Calculated properties

clean nickel (111) surface, ordered monolayer of the thiol C12H10S (R-SH → RS* + ½ H2, R = biphenyl-4-yl), coverage 3.21 molecules nm⁻², 1 per surface cell
functional: BEEF-vdW on rev-vdW-DF2 geometries
remark: not checked against measurements; uncertain by about 0.2 μB
change in the ferromagnetic slab's spin magnetic moment on monolayer formation: -0.6 μB per molecule

bare Co(0001), ordered monolayer of the alkyne C8H6 (R-C≡CH → RCC* + ½ H2, R = phenyl), 4.76 molecules per nm², 2 per cell
functional: BEEF-vdW on rev-vdW-DF2 geometries
remark: not checked against measurements; uncertain by about 0.2 μB
change in the ferromagnetic slab's spin magnetic moment on monolayer formation: -1.5 μB per molecule